Calculated properties

Within r²SCAN+rVV10, the band of the bend of OH bonded to Si (mixed with the Si-O stretch of OH bonded to Si; motion of the slab's own bonds; the 3rd highest in wavenumber of 3 such; 3 modes per cell) on a-SiO2 with 4.1 surface OH sites per nm² (1.5 nm² cell) (remark: such values missed their lab check in r2SCAN+rVV10; one small patch, and a learned potential made the glass; less sure, as it couples to atoms that were held) is found to have a harmonic vibrational frequency (intensity-weighted average) of 857 cm^-1.